Simulation summary

According to LDA, gallium vanadate (No. 63) has a conduction-band effective mass of 2.98 m0.
At the HSE06 level, Sn2SiC (No. 156) (remark: without LO-TO splitting) shows a top zone-centre optical mode of 826 cm⁻¹.
According to PBEsol, ordered AgAlS0.5Te0.5Se (No. 5) (-0.5% equibiaxial strain in (001)) has an atomic volume of 24.4 Å³ per atom.
At the LDA level, magnesium beryllium tin phosphide (MgBeSn2P4) (No. 82) shows a conduction-band effective mass of 0.24 m0.
In experiments on V2O5 (Pmmn), the band gap is 2.17 eV (n-type, bulk oxide). According to GW (G0W0 from HSE06), V2O5 (P-1) (at 6 GPa) has a calculated Eg of 3.32 eV.
At the MACE-MPA-0 (machine-learned potential) level, ZrTaNb2N4 (Pmm2) shows a Hill-averaged shear modulus GH of 166.0 GPa, an E_VRH of 425.2 GPa, an isotropic Poisson ratio (VRH) of 0.281, a polycrystalline longitudinal sound velocity of 7.546 km/s, a speed of sound (shear waves, polycrystal) of 4.167 km/s and a Debye characteristic temperature from elastic data of 618.6 K.
According to PBEsol, InAl2NP2 (No. 119) (-1.5% [001] uniaxial strain) has a calculated Eg (direct) of 0.432 eV.
According to HSE06, Ac2O2Se (P-3m1) has a calculated Eg of 3.33 eV.